formula, space group, method, result
C5H9N3O, P2_1/c, r2SCAN+rVV10, conduction-band effective mass 26° off the bc-plane normal 4.2 mₑ; conduction-band effective mass at 4° from [10−1] 8.8 mₑ; electron effective mass along [010] 19 mₑ
Na2MgNpSe4, P2/m, DFT (r2SCAN), electron effective mass along [010] 3.5 mₑ; electron effective mass me* at 2° from c 13 mₑ
CeTh2N4, Pbam, DFT (r2SCAN), electron effective mass along [001] 3.1 mₑ; electron effective mass along [010] 4.5 mₑ; me*[100] 12 mₑ
InGeTe3, R-3, r2SCAN+rVV10, in-plane (ab) electron effective mass 0.18 mₑ; electron effective mass along [001] 0.31 mₑ
CdHCl, P2_1/c, DFT (r2SCAN), electron effective mass along [010] 0.28 mₑ; effective mass of electrons at an angle of 11° to the normal of the ab plane 0.41 mₑ; electron effective mass at 11° from the a axis 0.42 mₑ
Cs3CuHg2F9, C2/m, DFT (r2SCAN), electron effective mass along [010] 1.0 mₑ; electron effective mass me* at 26° from c 1.5 mₑ; conduction-band effective mass at 9° from [101] 6.4 mₑ
Bi6GeSe10, R-3m, r2SCAN+rVV10, in-plane (ab) electron effective mass 0.14 mₑ; electron effective mass along [001] 0.91 mₑ
Y4N2Te3, P2_1/c, r2SCAN+rVV10, conduction-band effective mass at 16° from [10−1] 1.3 mₑ; electron effective mass along [010] 1.6 mₑ; conduction-band effective mass at 20° from [101] 3.6 mₑ